Simulation summary

Calculations on a (111)-oriented cubic Ti7SiN8 surface in Fm-3m (N-terminated, with N (out of 3 N) and Ti3Si beneath) with r2SCAN yield a work function of 4.83 eV.

Calculations on a (10-10)-oriented trigonal SrMgAu2Ga2 surface in P-3m1 (SrMg-terminated, with AuGa beneath) with r2SCAN yield a work function of 2.71 eV.

With r²SCAN+rVV10, we obtain for a (10-1)-oriented monoclinic Eu3Al2As4 surface in C2/c (Al-terminated, with EuAs beneath) a work function of 2.98 eV.

With r2SCAN, we obtain for the (010) surface of TiGe2 in Cmcm (ending in Ge over Ti) a work function of 4.24 eV.

Calculations on a (110)-oriented tetragonal La4SiAs2 surface in I-42d (Si-terminated, with LaAs beneath) with r²SCAN+rVV10 yield a work function of 3.52 eV.

With r2SCAN, we obtain for a (10-11)-oriented rhombohedral Ca3Ni7B2 surface in R-3m (terminated by half a layer of Ca, with Ni, Ca and B beneath) a work function of 2.91 eV.

Calculations on a (101)-oriented tetragonal LaPd4In2 surface in I4/mmm (terminated by half a layer of La, with In beneath) with r2SCAN yield a work function of 3.47 eV.

With r2SCAN, we obtain for a (100)-oriented orthorhombic SrPtIn4 surface in Cmcm (SrPtIn4-terminated, with SrPtIn4 beneath) a work function of 3.87 eV.

With r2SCAN, we obtain for a (103)-oriented tetragonal Sr2RhO4 surface in I4_1/acd (terminated by SrO (out of Sr2RhO2), with O, SrRhO (out of Sr2RhO2), O, O, Sr2RhO2, O, O, Sr2RhO2 and O beneath) a work function of 3.72 eV.

With r2SCAN, we obtain for the (110) surface of Ti6Ir7Al16 in Fm-3m (ending in Ti2Al2 over 2 Al) a work function of 4.60 eV.

Calculations on the (001) surface of Mn3NiIr4 in Pmmm (ending in MnIr over MnIr and NiIr) with r2SCAN yield a work function of 4.78 eV.

With r2SCAN, we obtain for the (100) surface of NiIr3O6 in P2/m (ending in O over 2 Ir) a work function of 4.21 eV.